Computed values

hydroxylated β-Ga2O3(010) surface (5.8 terminal OH nm⁻², 5.8 bridging OH nm⁻²), reaction O-H* + In(acac)3 → O-In(acac)2* + Hacac (first ligand exchange), 1.37 nm² cell | RPBE//r²SCAN+rVV10 (remark: not checked against measurements; a bond of the adsorbed molecule has already changed) | adsorption energy before reaction (negative if bound) 1.41 eV
F at the Σ5(001) twist GB in fcc Ir, substituting for Ir, 2.71 solute atoms per nm² | PBEsol + Landauer transport (remark: the same calculation in r2SCAN missed its lab check on pure metals' clean boundaries; the solute changed the boundary's structure; may not be converged) | specific resistance added to the clean boundary's 0.138 fΩ m² | specific resistance 0.739 fΩ m² | mean electron reflection probability 60.1 % | Landauer conductance per area 0.8136 ×10¹⁵ S/m²